DFT results

Task: estimate the HSE06//r²SCAN+rVV10 result for HCl-covered hydroxylated α-Al2O3(0001) (bridging OH 15.3 nm⁻², HCl 1.5 nm⁻²) (1.37 nm² cell).
Answer: highest occupied level of the slab (relative to vacuum) -7.88 eV and lowest unoccupied level of the slab (relative to vacuum) -2.02 eV

Task: estimate the r²SCAN+rVV10 result for a neutral Sn atom on Si's site in 4H-SiC(000-1) covered by adsorbed hydrogen (0.98 nm² cell) (remark: its k-points omit Γ, so the gap may be too wide).
Answer: highest occupied level of the slab (with Sn in the sixth atomic layer, relative to vacuum) -4.11 eV and lowest unoccupied level of the slab (with Sn in the sixth atomic layer, relative to vacuum) -0.98 eV

Q: What does HSE06//r²SCAN+rVV10 give for hydroxylated wurtzite ZnO(0001), with 5.6 bridging OH per nm², after adsorbing 3.7 HCl per nm² (1.08 nm² cell) (remark: a rebuilt layer, which a real surface needn't reach; the polar slab has an unscreened field)?
A: The highest occupied level of the slab (relative to vacuum) is -7.53 eV and the lowest unoccupied level of the slab (relative to vacuum) is -4.50 eV.

Task: estimate the r²SCAN+rVV10 result for initially clean anatase TiO2(101) after substitution of 7.8 O atoms per nm², each by 2 F (1.16 nm² cell) (remark: a rebuilt layer, which a real surface needn't reach).
Answer: highest occupied level of the slab (relative to vacuum) -9.54 eV and lowest unoccupied level of the slab (relative to vacuum) -6.79 eV

Task: estimate the r²SCAN+rVV10 result for the reaction Si-H* + Si2H6 → Si-SiH3* + SiH4 (ligand exchange on a hydrogen-ended surface) on H:Si(100)-2×1 with both atoms of every dimer singly terminated (1.18 nm² cell) (remark: its k-points omit Γ, so the gap may be too wide).
Answer: highest occupied level of the slab (before the step, relative to vacuum) -5.25 eV, lowest unoccupied level of the slab (before the step, relative to vacuum) -3.56 eV and highest occupied level of the slab (after the step, with any gaseous product gone, relative to vacuum) -5.27 eV

Q: What does r²SCAN+rVV10 give for the etch step (*O)2SiF2 + PF3(g) → (*O)SiF3 + *OPF2 (PF3 breaking the Si-O back bond) on geminal-silanol-terminated α-quartz SiO2(0001) (9.7 OH nm⁻²) (1.44 nm² cell)?
A: The highest occupied level of the slab (before the step, relative to vacuum) is -8.17 eV, the lowest unoccupied level of the slab (before the step, relative to vacuum) is -1.95 eV and the change in the cell's outward dipole (at the transition state, from the surface before the step) is 0.26 e Å.

Task: estimate the HSE06//r²SCAN+rVV10 result for initially bare monoclinic ZrO2(-111), after adsorbing 10.5 HCl per nm² (1.33 nm² cell) (remark: a rebuilt layer, which a real surface needn't reach).
Answer: highest occupied level of the slab (relative to vacuum) -7.67 eV and lowest unoccupied level of the slab (relative to vacuum) -3.14 eV

Task: estimate the r²SCAN+rVV10 result for the etch step (*Ge)2(*GeH)GeH + HF(g) + NH3(g) → (*Ge)2(*GeH)GeF + H2(g) + NH3(g) (HF replacing H, with NH3 as the proton's relay) on (100) germanium with a 2×1 dimer reconstruction and every dimer atom singly H-terminated (1.28 nm² cell) (remark: its k-points omit Γ, so the gap may be too wide).
Answer: highest occupied level of the slab (before the step, relative to vacuum) -4.92 eV, lowest unoccupied level of the slab (before the step, relative to vacuum) -3.54 eV and highest occupied level of the slab (after the step, with any gaseous product gone, relative to vacuum) -5.22 eV